Calculated properties

We ran rev-vdW-DF2 on ordered WSe1.5Te0.5 (space group P3m1, trigonal) (P3m1-ordered, unlike-pair fraction 15%) and found that its energy relative to the P3m1 order with 6% unlike pairs is -0.075 meV/atom.
When a 2D form of ZnPbO2 is calculated with PBEsol (remark: doubtful), the electron affinity is 2.2 eV.
We ran HSE06 on CaPdF6 (space group R-3, rhombohedral) and found that its calculated band gap is 4.3 eV.
We ran PBEsol on Cu2ZnO4 (space group I4_1/a, tetragonal) and found that its lattice constant a is 5.950 Å, its lattice constant c is 8.052 Å, its density is 5.975 g/cm³ and its mean distance to the nearest neighbour is 1.870 Å.